Q: What does PBEsol give for anatase TiO2 with 1 Be for Ti and 1 interstitial Be in 16 formula units (lowest arrangement found, stress-free, space group P1, the ideal anatase cell's axes a ≤ b) (remark: not checked against measurements; includes local shifts around the defects)?
A: The mean Ti polar displacement ⟨ua⟩ is 0.046 Å, the b component of the average Ti polar displacement is 0.005 Å and the mean polar displacement Δ_Ti along c is 0.019 Å.

Q: What does r2SCAN on PBEsol geometries give for substitutional Sb (W site) at the 1/2⟨111⟩ dislocation of edge character in tungsten (No. 229) (Burgers vector 1/2⟨111⟩, line along ⟨112⟩, glide plane (110), one defect per 7.7 Å of line) (remark: this method missed its lab check)?
A: The defect–dislocation interaction energy, with attraction counted as positive is 1.89 eV.

Q: What does r2SCAN with semicore states give for an O atom (bonded to 1 In and 3 Zn at 1.98 to 2.15 Å) in low-density amorphous structure of InGaZnO4 at 4.75 grams per cubic centimetre (defect-free, quenched sample 7) (remark: such values missed their lab check; a learned potential made the glass; the sign means little, as η is near 1)?
A: The ¹⁷O QCC (C_Q) is -2.94 MHz.

Task: estimate the HSE06 result for hydrogen interstitial (H_i) in a-In-Ga-Zn-O with In:Ga:Zn = 2:2:1 (mean over 3 sites with 1 In + 1 Zn around the hydroxyl's O, Fermi level at the conduction band minimum, against ½H2) (remark: a learned potential made the glass; not checked against measurements).
Answer: formation energy at charge +1 -0.84 eV

Task: estimate the r2SCAN result for an O atom (bonded to 1 In, 1 Ga and 1 Zn; 3.25 Å from the defect) at interstitial H (charge -1; as H on metal; nearest metals Zn at 1.7 Å, Zn at 1.7 Å, Ga at 2.6 Å, Zn at 2.7 Å and Ga at 3.0 Å) in amorphous In-Ga-Zn oxide (In:Ga:Zn = 1:3:6) (remark: such values missed their lab check; a learned potential made the glass; usually not the lowest form at this charge; the sign means little, as η is near 1).
Answer: ¹⁷O QCC (C_Q) 4.15 MHz and EFG tensor asymmetry 0.91

Task: estimate the optB88-vdW//rev-vdW-DF2 result for the Cl detachment step Al(CH3CH(CH2)CH3)3Cl(ad) → Al(CH3CH(CH2)CH3)3(ad) + Cl(ad) on the Al-terminated theta-CuAl2(001) slab (remark: this method puts whole depositions too far uphill).
Answer: reaction energy E_rxn, non-interacting separate adsorbates 0.11 eV

Q: What does PBE0-D3(BJ)//ωB97X-D3(BJ) give for the gas-phase dissociative electron attachment e⁻ + CoH(chd) → CoH⁻ + chd (chd: 1,3-cyclohexadiene) (remark: not checked against measurements; a ground state's spin is unsure)?
A: The thermodynamic threshold energy at 0 K is 1.08 eV.

Task: estimate the r2SCAN result for an O atom (bonded to 3 In; 2.96 Å from the defect) at an O vacancy holding two H (charge +2; as one H on metal and a hydroxyl; the missing O was bonded to 3 In and 1 Ga; nearest metals Ga at 1.8 Å, In at 2.3 Å, In at 2.5 Å, In at 2.5 Å and Ga at 3.6 Å) in a-In–Ga–Zn–O with cation ratio In:Ga:Zn = 2:1:2 (remark: not checked against measurements; a learned potential made the glass; without the cell's charged background, about 0.2 eV higher per unit of positive charge; with the core hole its sign may differ).
Answer: initial-state O 1s core-level binding energy shift relative to the O average in the defect-free film -0.15 eV and initial-state O 1s core-level binding energy shift relative to the same atom in the defect-free structure 0.32 eV